Simulation summary

Al(dmap)Cl adsorbed on Al/Ni-terminated NiAl(110), dmap: 1-dimethylamino-2-propoxide | rev-vdW-DF2 | shortest Al–Ni bond length between adsorbate and surface 2.31 Å | minimum Al-Al bond length between adsorbate and surface 2.86 Å | shortest O–Al bond length between adsorbate and surface 1.94 Å | maximum C–C bond distance in the adsorbate 1.53 Å | r(Al–O) within the adsorbate 1.84 Å | r(C–O) within the adsorbate 1.44 Å